NiSi [Pnma, #62], Si excess of 0.2 at.% by RPBE + transition-state theory with r²SCAN vibrations (remark: the same calculation in r2SCAN missed its lab check on diffusion in compounds; a lower path may exist) => Ea(Ni, ∥ c, 300 °C) for net transport, non-tracer 2.02 eV, log₁₀ of the c-axis Ni diffusivity for net mass transport (not the tracer diffusivity) in cm²/s at 100 °C -31.1, log₁₀ of the c-axis Ni diffusivity for net mass transport (not the tracer diffusivity) in cm²/s at 300 °C -21.5, log₁₀ of the c-axis Ni diffusivity for net mass transport (not the tracer diffusivity) in cm²/s at 400 °C -18.8